First-principles data

α-quartz SiO2 (space group No. 154), silicon-site vacancy next to germanium incorporated on the silicon sublattice, charge 0 / r2SCAN / Bader charge of O (one atom 1.0 Å from the defect's centre) -1.42 e / Bader charge of O (one atom 1.7 Å from the defect's centre) -0.05 e / Bader charge of O (mean over 2 atoms 2.1 Å from the defect's centre) -0.80 e / Bader charge of Si (one atom 2.5 Å from the defect's centre) 3.25 e / Bader charge of O (one atom 2.9 Å from the defect's centre) -1.44 e / Bader charge of O (one atom 3.0 Å from the defect's centre) -1.45 e